DFT results

triclinic I4K2O20U3 (P-1, no. 2); r2SCAN; K 3p orbital occupancy per atom 6.0; mean energy of the filled potassium 3p states measured from the valence band edge -11.02 eV; U 6d orbital occupancy per atom 1.7; mean energy of the filled uranium 6d states measured from the valence band edge -3.31 eV; U 5f orbital occupancy per atom 2.6; mean energy of the filled uranium 5f states measured from the valence band edge -1.82 eV
monoclinic EuO8P2V (C2/m, no. 12); r2SCAN+U; P 3p orbital occupancy per atom 1.0; occupied P 3p band center relative to the Fermi level -6.89 eV; O 2p orbital occupancy per atom 5.0; occupied O 2p band center relative to the Fermi level -4.63 eV
tetragonal Au4CdInY2 (P4/mmm, no. 123); r2SCAN; In 5s orbital occupancy per atom 1.3; occupied In 5s band center relative to the Fermi level -5.90 eV; In 5p orbital occupancy per atom 2.5; occupied In 5p band center relative to the Fermi level -3.14 eV
orthorhombic AgLaPd (Pnma, no. 62); r2SCAN; Ag 4d orbital occupancy per atom 9.8; occupied Ag 4d band center relative to the Fermi level -4.99 eV
orthorhombic Al3LaPd2 (Cmcm, no. 63); r2SCAN; La 5d orbital occupancy per atom 2.2; occupied La 5d band center relative to the Fermi level -2.03 eV; La 4f orbital occupancy per atom 0.1; occupied La 4f band center relative to the Fermi level -1.65 eV; Pd 4d orbital occupancy per atom 9.3; occupied Pd 4d band center relative to the Fermi level -4.00 eV
Y(CN2)F (Cmcm); r2SCAN; F 2p orbital occupancy per atom 5.6; mean energy of the filled fluorine 2p states measured from the valence band edge -4.21 eV
monoclinic Ag2F8GeNa (P2/m, no. 10); r2SCAN+rVV10; Ag 4d orbital occupancy per atom 9.6; mean energy of the filled silver 4d states measured from the valence band edge -1.69 eV; Ge 4s orbital occupancy per atom 0.5; mean energy of the filled germanium 4s states measured from the valence band edge -9.16 eV; Ge 4p orbital occupancy per atom 0.7; mean energy of the filled germanium 4p states measured from the valence band edge -6.38 eV
rhombohedral Ba3IrLaO6 (R-3c, no. 167); r2SCAN; Ir 5d orbital occupancy per atom 7.1; mean energy of the filled iridium 5d states measured from the valence band edge -2.45 eV; O 2p orbital occupancy per atom 5.0; mean energy of the filled oxygen 2p states measured from the valence band edge -3.22 eV
tetragonal Bi2CuO4 (bismuth cuprate) (I4cm, no. 108); r2SCAN+U; O 2p orbital occupancy per atom 5.0; mean energy of the filled oxygen 2p states measured from the valence band edge -2.86 eV
ZrTi2Ga (P2/m); r2SCAN; Ga 4p orbital occupancy per atom 2.5; occupied Ga 4p band center relative to the Fermi level -2.29 eV
orthorhombic Al5Si6Y4 (Cmc2_1, no. 36); r2SCAN; Y 4d orbital occupancy per atom 2.3; occupied Y 4d band center relative to the Fermi level -2.80 eV; Al 3p orbital occupancy per atom 2.0; occupied Al 3p band center relative to the Fermi level -4.88 eV; Si 3p orbital occupancy per atom 3.1; occupied Si 3p band center relative to the Fermi level -3.50 eV
tetragonal B2CuIr2 (I4/mmm, no. 139); r2SCAN; Ir 5d orbital occupancy per atom 7.8; occupied Ir 5d band center relative to the Fermi level -3.81 eV; Cu 3d orbital occupancy per atom 9.7; occupied Cu 3d band center relative to the Fermi level -2.58 eV; B 2p orbital occupancy per atom 2.4; occupied B 2p band center relative to the Fermi level -5.84 eV
cubic Cr5LiTe8 (F-43m, no. 216); r2SCAN+rVV10; Cr 3d orbital occupancy per atom 4.9; occupied Cr 3d band center relative to the Fermi level -1.99 eV; Te 5s orbital occupancy per atom 1.8; occupied Te 5s band center relative to the Fermi level -11.03 eV; Te 5p orbital occupancy per atom 4.5; occupied Te 5p band center relative to the Fermi level -2.64 eV
monoclinic Ga4SnZn2 (C2/m, no. 12); r2SCAN; Sn 5s orbital occupancy per atom 1.6; occupied Sn 5s band center relative to the Fermi level -6.14 eV; Sn 5p orbital occupancy per atom 2.0; occupied Sn 5p band center relative to the Fermi level -3.78 eV
BaWO2F4 (P2/c); r2SCAN; F 2p orbital occupancy per atom 5.6; mean energy of the filled fluorine 2p states measured from the valence band edge -2.98 eV
monoclinic Ba4Ga2O (P2_1/m, no. 11); r2SCAN+rVV10; O 2p orbital occupancy per atom 5.2; occupied O 2p band center relative to the Fermi level -3.90 eV
orthorhombic Ga2LaMg5 (Immm, no. 71); r2SCAN; La 5d orbital occupancy per atom 2.4; occupied La 5d band center relative to the Fermi level -1.64 eV; La 4f orbital occupancy per atom 0.1; occupied La 4f band center relative to the Fermi level -1.04 eV; Ga 4s orbital occupancy per atom 1.5; occupied Ga 4s band center relative to the Fermi level -6.40 eV
tetragonal GaNi14Ti (P4/mmm, no. 123); r2SCAN; Ga 4p orbital occupancy per atom 2.7; occupied Ga 4p band center relative to the Fermi level -4.46 eV
monoclinic IrRuS4 (P2_1/c, no. 14); r2SCAN; Ru 4d orbital occupancy per atom 7.0; occupied Ru 4d band center relative to the Fermi level -3.59 eV; Ir 5d orbital occupancy per atom 7.5; occupied Ir 5d band center relative to the Fermi level -4.58 eV; S 3p orbital occupancy per atom 4.2; occupied S 3p band center relative to the Fermi level -5.82 eV
orthorhombic Ba3Ga2Si3 (Cmcm, no. 63); r2SCAN; Ba 5p orbital occupancy per atom 6.0; occupied Ba 5p band center relative to the Fermi level -13.81 eV; Ga 4s orbital occupancy per atom 1.2; occupied Ga 4s band center relative to the Fermi level -6.86 eV; Ga 4p orbital occupancy per atom 2.7; occupied Ga 4p band center relative to the Fermi level -2.84 eV
Sc4HfZr3 (Pmn21); r2SCAN; Sc 3d orbital occupancy per atom 1.8; occupied Sc 3d band center relative to the Fermi level -0.93 eV; Hf 5d orbital occupancy per atom 3.1; occupied Hf 5d band center relative to the Fermi level -1.21 eV; Zr 4d orbital occupancy per atom 3.2; occupied Zr 4d band center relative to the Fermi level -1.22 eV
monoclinic O8P2PbSn (P2_1/c, no. 14); r2SCAN; Sn 5p orbital occupancy per atom 0.9; mean energy of the filled tin 5p states measured from the valence band edge -5.62 eV; P 3p orbital occupancy per atom 1.1; mean energy of the filled phosphorus 3p states measured from the valence band edge -4.98 eV; O 2p orbital occupancy per atom 5.0; mean energy of the filled oxygen 2p states measured from the valence band edge -2.71 eV
hexagonal HoInIr (P-62m, no. 189); r2SCAN; In 5p orbital occupancy per atom 2.1; occupied In 5p band center relative to the Fermi level -3.07 eV
monoclinic ordered Sr0.5Ca1.5Cu (C2/m, no. 12); r2SCAN; Cu 3d orbital occupancy per atom 9.9; occupied Cu 3d band center relative to the Fermi level -3.06 eV